First-principles data

LDA run on CaCd2ZnSe4 in R3m finished: harmonic mean of the directional hole effective masses = 0.420 mₑ